Simulation summary

At the PET-MAD-S 1.6 (machine-learned potential) level, Ge2Bi2S5 [Cm] (remark: without LO-TO splitting) shows a top zone-centre optical mode of 280 cm-1.
At the GFN1-xTB (tight binding) level, dititanium carbide (Ti2C) [Fd-3m] (+0.8% biaxial strain in the (110) plane) shows an elastic strain energy of 1.957 meV per atom and a direction-averaged in-plane stress σip (positive for tension) of 2.514 GPa.
According to optB88-vdW, Ti2CaGeO6 [Fm-3m] (at 9 GPa) has a me* of 0.54 m_e.
At the PBEsol level, ordered Zr0.25Ti0.75O2 [Cm] shows a me* of 0.67 m_e.
At the HSE03 level, VHf2O6 [P-3m1] shows a net magnetic moment μ of 0.1 μB per atom.
At the LDA level, Ca2P [R-3m] (-0.5% biaxial strain in the (0001) plane) shows a volume of 32 Å³ per atom.
According to r2SCAN+rVV10, CaIrO3-type sodium magnesium fluoride (started as Cmcm) has a structural energy difference relative to the Pnma form of 26.35 meV per atom.
According to optB88-vdW, LaH2F [P4/mmm] has a me* of 0.91 m_e.